First-principles data

r2SCAN+rVV10 run on YGe(0 0 1) in I41/amd, film 5.3 angstroms in thickness (remark: doubtful) finished: density of states within about 0.2 eV of the Fermi energy = 0.692 states/eV per atom